{"formula": "CuZn₂WO₆", "sg": "P1, No. 1", "xc": "r2SCAN", "m_e* at 6° from [110] [m_e]": 3.9, "m_e* at 6° from [11̄0] [m_e]": 4.2, "electron effective mass m_e* at 7° from the (001) normal [m_e]": 30}